DFT results

Compound  Symmetry  Case  Theory  Remark  Result
Ag3Al2Cu3  Pmm2  -  AM05  -  near-Fermi-level density of states (DOS, window half-width ≈ 0.2 eV) 0.314 states/eV per atom
CMgPbSe  R3m  -  r2SCAN+D3(BJ)  -  near-Fermi-level density of states (DOS, window half-width ≈ 0.2 eV) 0.133 states/eV per atom
Al2CoRu  P4/mmm  uniaxially strained by +1% along [110]  LDA  -  near-Fermi-level density of states (DOS, window half-width ≈ 0.2 eV) 0.582 states/eV per atom; average Fermi velocity 4.123 10⁵ m/s
AsBiGaIn  Pmm2  -  WC  doubtful  near-Fermi-level density of states (DOS, window half-width ≈ 0.2 eV) 0.073 states/eV per atom
Nb3P4Ta  P3m1  -  GGA-PBE  doubtful  near-Fermi-level density of states (DOS, window half-width ≈ 0.2 eV) 0.417 states/eV per atom
Zr2Ti3N5  I4/mmm  +1.5% biaxial strain in the (001) plane, other dimensions held  RPBE  -  near-Fermi-level density of states (DOS, window half-width ≈ 0.2 eV) 0.475 states/eV per atom; energy relative to the unstrained structure 8.722 meV atom⁻¹; mean in-plane stress (negative in compression) 8.436 GPa
Ga2NiPt  P4/mmm  -1.2% (001) biaxial strain  GGA-PBE  -  near-Fermi-level density of states (DOS, window half-width ≈ 0.2 eV) 0.452 states/eV per atom
LiLaRu2O6  P4/mmm  at 20 GPa  SCAN  -  near-Fermi-level density of states (DOS, window half-width ≈ 0.2 eV) 0.229 states/eV per atom